First-principles data

Crystal & Symmetry & Theory & Result \\
\hline
HgZnS2 & P3m1, trigonal & Stillinger-Weber (force field) & Hill-averaged shear modulus GH 28.11 GPa; isotropic Young's modulus in the Voigt–Reuss–Hill (VRH) scheme 76.04 GPa; elastic stiffness constant C11 129.8 GPa; elastic stiffness constant C12 67.04 GPa; elastic stiffness constant C13 63.05 GPa; elastic stiffness constant C33 128.6 GPa \\
CrMo7N8 & P3m1 & PET-OMat-S (machine-learned potential) & heat of formation -0.49 eV atom⁻¹ \\